r²SCAN+U predicts that La2MgMoO6 (P-1, No. 2) has an elastic constant C24 of 12.5 GPa, an elastic constant C25 of 3.7 GPa, an elastic constant C26 of -4.8 GPa, an elastic constant C34 of 26.9 GPa, an elastic constant C35 of 9.0 GPa and an elastic constant C36 of 5.2 GPa.

r²SCAN gives SrAu2ZnIn (I-4m2) an absolute value of the nuclear quadrupole coupling constant of zinc of 0.576 MHz, a highest pure quadrupole resonance frequency of zinc of 0.173 MHz, a Vzz(In) of -6.50 ×10²¹ V/m², an In quadrupolar asymmetry parameter ηQ of 0.00, an absolute value of the nuclear quadrupole coupling constant of indium of 121 MHz and a highest pure quadrupole resonance frequency of indium of 20.2 MHz.